Formula  Space group  Case  Functional  Result  lab value
ZrTe$_{2}$  R-3m  under an applied pressure of 4.5 GPa  r2SCAN+D3(BJ)  a 3.852 angstrom; c-axis lattice parameter 19.82 angstrom; ρ$_{calc}$ 6.777 g/cm³; mean nearest-neighbour (NN) spacing 2.862 angstrom; minimum distance from Zr to its nearest neighbors 2.862 angstrom; maximum first-shell Zr–neighbour separation r$_{max}$ 2.862 angstrom  ZrTe2 (P-3m1) at ambient pressure: density 6.38 g/cm³
ZnHfN2  P3m1  at 15 GPa  HSE06  theoretical energy band gap 3.43 eV  -
Hg$_{5}$Se$_{4}$Te  R3m  -1.2% [0001] uniaxial strain  HSE06  theoretical energy band gap 0.00 eV  -
SnGeSi$_{4}$  P3m1  +1.6% [0001] uniaxial strain  r2SCAN  volume per atom 23.0 Å³ per atom  -